Simulation summary

| compound | space group | method | result |
|---|---|---|---|
| O₄Rh₂Tl(311) surface | Fd3̄m, no. 227 | r2SCAN | surface formation energy 1.1 J m-2 |
| AgPt₃Sn₆(211) surface | I4/mmm, no. 139 | r2SCAN | workfunction 4.4 eV |
| CaGeHf₂O₇ | Cmcm, no. 63 | r2SCAN | total magnetic moment per atom 0.0 Bohr magnetons per atom |
| K2ZnO2 | Ibam | r2SCAN | incompressibility 52 GPa |
| Ag2HgSiSe4 | Pmn21 | r²SCAN+rVV10 | total magnetic moment per atom 0.0 Bohr magnetons per atom |
| Sc2SeS | R3m | r2SCAN | volumetric mass density 4.39 g/cm³; energy relative to competing phases 39 meV/atom; energy of cohesion 5.35 eV atom⁻¹; DOS at the Fermi level 0.14 per eV per atom |
| GeInNaSe₄ | P1, no. 1 | r²SCAN+rVV10 | calculated energy gap 1.4 eV |
| ScTe3 | P21/m | r²SCAN+D4 | formation energy from the elements -0.8 eV atom⁻¹ |